## [Ga(C5H7O2)2(H2O)2]⁺(aq), octahedral, singlet, ligand bound by 4 carbonyl O; ligand, in any protonation state: acetylacetonate
ωB97M-V/SMD//B3LYP-D4 with no outer waters results
lowest Wiberg bond order from Ga to the ligand's carbonyl O: 0.45
highest Wiberg bond order from Ga to the ligand's carbonyl O: 0.47
Wiberg bond order from Ga to water: 0.34